Calculated properties

AgAlSnS4 (I-4)
functional: SevenNet-l3i5 (machine-learned potential)
atomic volume: 24.9 Å³ per atom

CsMgAuSe2 (Cmme)
functional: r2SCAN
remark: doubtful
mh* (harmonic average over directions): 0.557 m_0

LaY3In4O12 (Pm)
functional: PBEsol
bulk elastic modulus: 156 GPa

Mg3Ti2 (R-3m)
functional: SevenNet-l3i5 (machine-learned potential)
lowest optical-branch frequency at the BZ center (negative for an imaginary mode): 56.76 1/cm

GePbSi2C3Sn (Cm)
functional: r2SCAN
crystallographic density Dx: 6.426 g/cm3
average nearest-neighbour interatomic distance: 2.064 Å
lattice parameter along the a axis: 6.905 Å
unit cell dimension b: 7.209 Å
c-axis length: 6.126 Å
β angle of the conventional unit cell: 123.7 deg

rhombohedral BaBiO3 (R-3), +2.25% biaxial strain in the (11-20) plane
functional: r2SCAN
remark: doubtful: the cells may differ in a second way, such as a distortion that only some of them made, so their differences needn't come from the stated change
strain energy per atom: 5.690 meV atom⁻¹

ZrSSe (P21/m), +1.5% (100) biaxial strain, out-of-plane dimension fixed
functional: HSE06+D3
calculated band gap: 1.49 eV
experiment: ZrSSe (P-3m1): band gap = 1.46 eV (single crystal, n-type, approximate)

RuAu3 (Pm-3m), using the RuPt3 cell parameters
functional: r2SCAN+rVV10
density of states N(E) averaged over approximately EF ± 0.2 eV: 1.152 states/eV per atom
avg. Fermi velocity vF: 2.909 10⁵ m/s
unscreened plasma energy averaged over polarisation directions: 4.688 eV
(ρλ)_avg over directions: 8.750 10⁻¹⁶ Ω m²

PdSnSb2 (Cmmm)
functional: PBEsol
remark: without LO-TO splitting
maximum zone-center phonon frequency (no LO-TO splitting): 188 1/cm

AgNCO (P21/m), uniaxially strained by -4.5% along [100]
functional: LDA
remark: doubtful: it relaxed to a cell whose proportions differ from the given one's by over 8%
calculated band gap: 2.97 eV

Ga3AsN2 (Cmc21)
functional: PET-MAD-S 1.6 (machine-learned potential)
remark: without LO-TO splitting
maximum zone-center phonon frequency (no LO-TO splitting): 601 1/cm

AuPSeS (P1)
functional: rev-vdW-DF2
remark: doubtful: the gap is so narrow that the bands may be crossed or inverted
calculated band gap: 0.03 eV

Hf2PtS5Se (P3m1)
functional: DD-RSH-CAM
calculated lowest direct bandgap: 2.116 eV

Po3TeSe8 (C2)
functional: PET-MAD-S 1.6+D3(BJ) (machine-learned potential)
atomic volume: 29.3 Å³ per atom

ordered AlP0.25As0.75 (R3m), at 2 GPa
functional: PBEsol
lowest optical-branch frequency at the BZ center (negative for an imaginary mode): 57.40 1/cm
lattice thermal conductivity at 300 K, averaged over x, y and z: 46.48 W m⁻¹ K⁻¹
lattice contribution to the thermal conductivity normal to the c axis at 300 K: 50.73 W m⁻¹ K⁻¹
isotropic average of the lattice thermal conductivity tensor at 300 K in the absence of isotopic disorder: 46.48 W m⁻¹ K⁻¹

CrNb2CN2 (Immm), -3% isotropic strain within the (010) plane
functional: PBEsol+SOC
total magnetic moment per atom: 0.00 μB/atom